compound; symmetry; functional; remark; mixing enthalpy with respect to Cmc21 Cs2SeS2 and Cmc21 Cs2SeTe2 [meV/atom]
Cs2SeTeS; Cc, #9; HSEsol; doubtful: it includes the strain energy of another functional's geometry; 18.27
Cs4Se2Te3S; P1, #1; PBEsol; -; 9.433